First-principles data

1. gaseous RuH2(CO)⁻, doublet, anion of: carbonyldihydridoruthenium: ωB97X-D3(BJ) shortest Ru-H distance (center to ligand) 1.577 Å, longest Ru-H distance (center to ligand) 1.820 Å, Ru-C distance 1.813 Å, smallest C-Ru-H angle 82 degrees, largest C-Ru-H angle 174 degrees, H-Ru-H angle 104 degrees
2. gaseous RuH2(CO)3, name: tricarbonyldihydridoruthenium: ωB97X-D3(BJ) shortest Ru-H distance (center to ligand) 1.540 Å, longest Ru-H distance (center to ligand) 1.645 Å, shortest Ru-C distance (center to ligand) 1.934 Å, longest Ru-C distance (center to ligand) 1.952 Å, smallest C-Ru-C angle 97 degrees, largest C-Ru-C angle 160 degrees